First-principles data

Crystal; System; Functional; Remark; ²⁵Mg isotropic hyperfine coupling constant [MHz]; b(²⁵Mg) = (A∥ − a)/2 [MHz]
4H-CSi; O interstitial neighboring Mg substituting for Si, 4H polytype, charge +1, spin 1/2, on the quasi-cubic site of Si, about C1 symmetry, nucleus: Mg with 1 O at 1.99 Å and 4 C at 2.02 to 2.46 Å, part of the defect, 2.1 Å from the atom with the most spin; PBEsol on HSE06 geometries; the isotropic part lacks core polarization; 2.90; -3.19
α-Al2O3; Si substituting for Al neighboring Mg substituting for Al, charge +1, spin 1/2, about C1 symmetry, nucleus: Mg with 6 O at 1.93 to 2.33 Å, part of the defect, 2.33 Å from the atom with the most spin; DD-PBE0 on HSE06 geometries; the isotropic part lacks core polarization; 2.36; -0.45
AlN; Y substituting for Al neighboring Mg substituting for Al, charge 0, spin 1/2, about Cs symmetry, nucleus: Mg with 4 N at 1.98 to 2.12 Å, part of the defect, 2.12 Å from the atom with the most spin; HSE06 hybrid DFT; the isotropic part lacks core polarization; 4.13; -0.52
MgO; Ti substituting for Mg neighboring B substituting for Mg, charge +1, spin 1, about C1 symmetry, nucleus: Mg with 5 O at 2.01 to 2.10 Å, 3.05 Å from the atom with the most spin; HSE06 hybrid DFT; the isotropic part lacks core polarization; -0.69; -0.30
α-quartz O2Si; K interstitial neighboring Mg substituting for Si, charge 0, spin 1/2, about C1 symmetry, nucleus: Mg with 4 O at 1.82 to 2.03 Å, part of the defect, 1.88 Å from the atom with the most spin; PBEsol on HSE06 geometries; "HSE06, which gave the structure, may spread the hole too far; the isotropic part lacks core polarization"; 3.48; -0.24